the aqueous cleavage of the Si-O bond of SiF3-OSi(OH)3 (a cluster model of SiO2) by water, 3 further explicit waters, in pure water, associative path by ωB97M-V/C-PCM//B3LYP-D4 (remark: this method missed its lab check) -> G(TS4) − G(separated reactants) for Si-O cleavage at 25 °C 27.8 kJ mol⁻¹, Gibbs free energy of the product complex relative to the separated reactants at 25 °C 23.5 kJ mol⁻¹
wurtzite GaN with Y on 8.33% of the cation sites, stress-free, one quasi-random Ga44Y4N48 cell by HSE06 on r2SCAN+rVV10 geometries (remark: this method missed its lab check) -> computed band-gap energy (counting any defect levels) 3.21 eV
gas-phase reaction GeH3(NMe2) → GeH4 + MeN=CH2 by PBE0-D3(BJ) -> transition-state imaginary wavenumber (magnitude) 1032 cm-1, C···H separation in the TS structure for the bond undergoing scission 1.399 Å, Ge···N separation in the TS structure for the bond undergoing scission 2.250 Å, forming Ge-H bond length in the transition state 1.756 Å
ZnInGaO4 (space group R3m), Al on In's site, ordered model, neutral, 1e20 defects/cm³ by r2SCAN + T-matrix and Boltzmann transport (remark: this method missed its lab check; the real, disordered material conducts heat much less well) -> average phonon-defect scattering rate at 0.5 THz 0.013 ns⁻¹, average phonon-defect scattering rate at 1 THz 0.20 ns⁻¹, average phonon-defect scattering rate at 1.5 THz 1.0 ns⁻¹, average phonon-defect scattering rate at 2 THz 2.2 ns⁻¹, average phonon-defect scattering rate at 3 THz 20 ns⁻¹, average phonon-defect scattering rate at 4 THz 36 ns⁻¹